First-principles data

Q: What does HSE06 give for Pt on Y's site in cubic Y2O3 [Ia-3] (on the 24d site with 6 O neighbours at a mean 2.28 Å, with the pure elements as reservoirs) (remark: a hybrid suits this metal reservoir poorly; not checked against measurements)?
A: The formation energy at the VBM for charge state -1 is 12.36 eV and the formation energy at the VBM for charge state -3 is 20.12 eV.

Task: estimate the r2SCAN result for platinum at an interstitial site in monoclinic zirconia [P2_1/c] (remark: this charge state isn't settled).
Answer: QTAIM charge of the Pt atom with the defect in the +4 charge state 1.25 e

Task: estimate the r2SCAN result for a Ga atom (bonded to 4 O; 3.31 Å from the defect) at interstitial H (charge +1; as a hydroxyl; nearest metals Zn at 2.3 Å, Zn at 2.3 Å, Zn at 2.6 Å, Zn at 2.6 Å and In at 2.8 Å) in amorphous InGaZnO4 (remark: such values missed their lab check; a learned potential made the glass; the sign means little, as η is near 1).
Answer: ⁷¹Ga quadrupolar coupling constant C_Q -14.2 MHz and quadrupolar asymmetry parameter ηQ 0.92

Task: estimate the a collision-limit estimate on PBE0-D3(BJ) result for the gas-phase reaction Zr(NH2)3(NMe2) → Zr(NH2)2(NMe2) + NH2 (remark: not checked against measurements).
Answer: log10 of the upper-bound first-order rate constant (s⁻¹) in the high-pressure limit at 200 °C -26.0, log10 of the upper-bound first-order rate constant (s⁻¹) in the high-pressure limit at 300 °C -18.4 and log10 of the upper-bound first-order rate constant (s⁻¹) in the high-pressure limit at 400 °C -13.1

Q: What does G0W0 from r2SCAN + r2SCAN+rVV10 relaxation energies give for Ce on B's site in h-BN [P63/mmc] (remark: less sure for a partly filled d or f shell; the host's gap may be too narrow; a doubtful quasiparticle; not converged with the cell's size; not checked against measurements)?
A: The (+/0) CTL above the VBM is 2.37 eV.

Q: What does HSE06 give for silicon incorporated on the hafnium sublattice in m-hafnium oxide (charge state 0, optimized geometry with off-center Si)?
A: The minimum principal value of the onsite force-constant tensor Φii of the silicon atom is 25.2 eV/Å², the on-site force constant of Si along the intermediate principal axis is 36.9 eV/Å² and the on-site force constant of Si along the stiffest direction is 40.3 eV/Å².

Q: What does LDA give for a vdW heterobilayer with WSe2 as the bottom layer and H-MoSTe as the top layer (Te-Mo-S, Te at the interface) in AbA CbC registry (site letters run upward, cations lowercase and anions uppercase, layers constrained to equal in-plane lattice constants) (remark: not checked against measurements)?
A: The ΔE_tot w.r.t. AbA BaB stacking is 51.94 meV per unit cell, the d_int (distance between the layers' facing atomic planes) is 3.513 Å, the potential step (top vacuum minus bottom vacuum) is -1298.4 mV, the ω_shear (rigid layers) is 6.4 1/cm and the rigid-layer LBM frequency is 22.4 1/cm.

Task: estimate the r2SCAN + transition-state theory with r2SCAN vibrations result for the Ni adatom on Al-terminated D513 Ni2Al3(0001) (bulk-terminated, minimum-surface-energy termination) (remark: this method missed its lab check on pure metals' adatoms; this ideal face wouldn't be stable in equilibrium).
Answer: lg D_defect (D in cm²/s, 300 °C) -15.9, base-10 logarithm of the surface mass-transport coefficient δD in cm³ s⁻¹ at 100 °C, stoichiometric material -41.6, base-10 logarithm of the surface mass-transport coefficient δD in cm³ s⁻¹ at 300 °C, stoichiometric material -30.4 and base-10 logarithm of the surface mass-transport coefficient δD in cm³ s⁻¹ at 400 °C, stoichiometric material -27.3

Task: estimate the HSE06 on r2SCAN geometries result for an O atom (bonded to 1 In and 3 Zn; 3.06 Å from the defect) at interstitial H (charge -1; as a hydroxyl; nearest metals Zn at 2.3 Å, Zn at 2.4 Å, Zn at 2.5 Å, In at 2.5 Å and Zn at 2.7 Å) in amorphous mixed oxide of indium, gallium and zinc in the atomic proportions 2:1:3 (remark: such values missed their lab check; a learned potential made the glass; it may ionize in a larger cell; metals trap two of the electrons, and in HSE06 such forms are almost never as stable as charge +1; includes a lasting rearrangement of the glass; the sign means little, as η is near 1).
Answer: oxygen-17 quadrupolar coupling C_Q 1.57 MHz

Q: What does PBEsol on r2SCAN geometries give for Ag on W's site in amorphous WSi2 (mean over sites) (remark: not checked against measurements; a learned potential made the glass)?
A: The substitution energy relative to bulk Ag and bulk W is 1.78 eV.

Task: estimate the r2SCAN+rVV10 result for Y–Ce co-doped polar o-phase Hf0.5Zr0.5O2 (Pca2_1) with Y on 12.5% and Ce on 6.25% of cation sites, compensated by vacancies on 3.12% of O sites (no applied stress, one SQS realization with cell contents Hf13Zr13Y4Ce2O62) (remark: the polar phase is strongly distorted; a more distorted form of the stress-free polar phase is lower).
Answer: crystal volume per cation-sublattice site 34.51 Å3 and mean displacement of the anions along the polar axis from the cubic fluorite positions 0.177 Å

Q: What does r2SCAN+rVV10 on rescaled rev-vdW-DF2 geometries give for N in place of one Si atom in the top plane of the Si/Ti-terminated TiSi(210) surface (axes b < c < a) (remark: the same calculation in rev-vdW-DF2 missed its lab check on pure metals)?
A: The formation energy of substitutional N at the Si site relative to NH3(g) − 3/2 H2(g) and Si(s) is 0.80 eV and the solute segregation energy (zero at the corresponding site 5.0 Å deep, negative where this site is more stable) is -0.74 eV.